DFT results

Q: What does r2SCAN+rVV10 give for an unsupported (101) nanosheet comprising 8 cationic layers of orthorhombic Pca21-Hf0.5Zr0.5O2 (polar axis c, Hf and Zr in alternate planes, with 2 H2O taken up on each face per 37 Å² cell) (remark: not checked against measurements; it may have no barrier to the lower form; only metastable)?
A: The average bond length d_avg in cation layer 7 counted from the face on the positive side of the polarization is 2.135 Å and the average bond length d_avg in cation layer 8 counted from the face on the positive side of the polarization is 2.102 Å.

Task: estimate the r2SCAN+rVV10 result for an unsupported (101) nanosheet comprising 8 cationic layers of orthorhombic Pca21-HfO2 (polar axis c, with 1 × (O replaced by NH) on each face per 36 Å² cell) (remark: not checked against measurements; it may have no barrier to the lower form; only metastable).
Answer: average bond length d_avg in cation layer 7 counted from the face on the positive side of the polarization 2.128 Å and average bond length d_avg in cation layer 8 counted from the face on the positive side of the polarization 2.072 Å